Computed values

Within N12, LiTaPtZn (F-43m) is found to have a direction-averaged hole mass m_h (harmonic mean) of 0.358 m_e, a Hill-averaged shear modulus G_H of 83.51 GPa, an aggregate Young's modulus Y (VRH) of 215.0 GPa, an elastic stiffness c11 of 223.1 GPa and an elastic stiffness c12 of 141.1 GPa.

tetragonal CaTiO3 (I4/mcm) (-0.75% uniaxial strain along [110]) was studied in r2SCAN+D3(BJ) (remark: doubtful), where its direction-averaged hole mass m_h (harmonic mean) equals 1.917 m_e.

Within DFT (PBEsol), SnHfO4 (Pnc2, #30) (remark: doubtful) is found to have a direction-averaged hole mass m_h (harmonic mean) of 2.366 m_e.

Sn4ZrS7Se3 (P3m1, #156) was studied in r2SCAN+rVV10, where its direction-averaged hole mass m_h (harmonic mean) equals 0.372 m_e.

Within DFT (LDA), ZnC2N2S2 (C2/c, #15) is found to have a direction-averaged hole mass m_h (harmonic mean) of 1.355 m_e.

C3HClTe3 (P21/c) (at 6 GPa) was studied in DFT (LDA), where its direction-averaged hole mass m_h (harmonic mean) equals 0.883 m_e.

TaCo2ScO6 (R3, #146) was studied in HSE12s (remark: doubtful: the cells may be in different spin or electronic states, so their differences needn't come from the stated change), where its direction-averaged hole mass m_h (harmonic mean) equals 6.124 m_e and its maximum local spin moment equals 2.013 μB.

SnPb2TeO4Br2 (Amm2) (-2.4% biaxial strain in the (100) plane) was studied in DFT (r2SCAN), where its direction-averaged hole mass m_h (harmonic mean) equals 1.064 m_e, its energy difference ΔE with respect to the unstrained lattice equals 7.654 meV/atom and its mean biaxial stress (tension positive) equals -2.654 GPa.

ordered PbS0.25Se0.5Te0.25 (F222, #22) was studied in DFT (r2SCAN) (remark: doubtful), where its direction-averaged hole mass m_h (harmonic mean) equals 0.122 m_e.

La2NSF (C2/m) was studied in DFT (PBEsol) (remark: doubtful), where its direction-averaged hole mass m_h (harmonic mean) equals 1.717 m_e.

dibromogermane (C2/m, #12) was studied in r2SCAN+rVV10 (remark: doubtful), where its direction-averaged hole mass m_h (harmonic mean) equals 1.630 m_e.

Within MS1, SnC2N2Se2 (P-1, #2) (at 1 GPa) (remark: doubtful) is found to have a direction-averaged hole mass m_h (harmonic mean) of 0.570 m_e.

An ultrathin sheet of cobalt(II) iodide (on the lattice of CdI2) was studied in DFT (r2SCAN), where its direction-averaged hole mass m_h (harmonic mean) equals 0.983 m_e and its maximum local spin moment equals 2.535 μB.

Within DFT (r2SCAN), MgCa4Te4S (Immm, #71) is found to have a direction-averaged hole mass m_h (harmonic mean) of 0.623 m_e.

Within SG4, Ag2In2S3Te (C2) (remark: doubtful: the gap is so narrow that the bands may be inverted) is found to have a direction-averaged hole mass m_h (harmonic mean) of 0.136 m_e.

Within rSCAN, CsLaSn2O6 (P4/mmm) (remark: doubtful) is found to have a direction-averaged hole mass m_h (harmonic mean) of 2.176 m_e.